Task: estimate the r2SCAN+rVV10 result for cubic Bi3LaCa3 in P213.
Answer: bulk modulus 42 GPa

Task: estimate the r2SCAN meta-GGA result for tetragonal Zn3AgPt12 in P4/mmm.
Answer: colour CIELAB (L*) 86, colour CIELAB (a*) -1, colour CIELAB (b*) 6 and colour CIELAB (C*) 6

Task: estimate the r2SCAN meta-GGA result for orthorhombic PdNiZr4 in Cmmm.
Answer: width of hyperbolic range 0.00 eV and mean interband ε2 from 800 to 2500 nm 41

Task: estimate the r2SCAN+U result for tetragonal NiZnLiF6 in P42nm.
Answer: mean Bader charge (Li) 0.92 e, mean Bader charge (Zn) 1.56 e, mean Bader charge (Ni) 1.75 e and mean Bader charge (F) -0.71 e

Q: What does r2SCAN meta-GGA give for tetragonal dichromium nitride in I41/amd?
A: The absorption of a small sphere in water (400 to 700 nm) is 15 μm²/μm³ and the absorption of a small sphere in water (700 to 1350 nm) is 5.3 μm²/μm³.

Q: What does r2SCAN+U give for NiAsO2 in P1?
A: The formation energy is -0.93 eV/atom.

Q: What does r2SCAN meta-GGA give for orthorhombic Pd2BaGe in Pmmn?
A: The interband ε2 (3 eV) is 7.0 and the interband ε2 (5 eV) is 4.9.

Task: estimate the r2SCAN meta-GGA result for rhombohedral CrMn4Se8 in R-3m.
Answer: resistivity times mean free path along worst axis 38.8 ×10⁻¹⁶ Ω m² and spin polarisation of current 100 %